Within r2SCAN with spin–orbit coupling, conduction electrons in ordered Mg0.25Zn0.75O (space group Cm, #8) is found to have a thermoelectric power (TEP) at 600 K with doping of 1e+18 per cubic centimetre of -407 μV K⁻¹, a thermoelectric power (TEP) at 600 K with doping of 1e+19 per cubic centimetre of -217 μV K⁻¹ and a thermoelectric power (TEP) at 600 K with doping of 1e+20 per cubic centimetre of -74 μV K⁻¹.

Within r2SCAN+rVV10, SrSn3Se4 (space group Cmmm, #65) (remark: has imaginary modes; may be too low, without LO-TO splitting) is found to have a highest lattice vibrational frequency of 183 cm-1.